DFT results

| formula | symmetry | theory | remark | theoretical bandgap energy [eV] |
|---|---|---|---|---|
| ULa$_2$K$_2$S$_6$ | No. 12 | r2SCAN+rVV10 | - | 0.97 |
| Sr$_2$BaAs$_4$ | No. 43 | HSE06 hybrid DFT | - | 1.13 |
| C$_{14}$H$_{24}$N$_2$O$_{16}$S$_2$ | No. 2 | HSE06 hybrid DFT | - | 4.20 |
| CrTmCl$_6$ | No. 5 | r2SCAN+U+rVV10 | 4f levels left out | 2.80 |
| Pu$_2$CsCl$_7$ | No. 65 | r2SCAN+rVV10 | - | 0.96 |
| NiCsAsO$_4$ | No. 148 | HSE06 hybrid DFT | - | 4.77 |
| Sc$_2$LiCl$_6$ | No. 146 | HSE06 hybrid DFT | - | 1.78 |
| CdHg$_2$Te$_3$ | No. 9 | HSE06 hybrid DFT | - | 0.48 |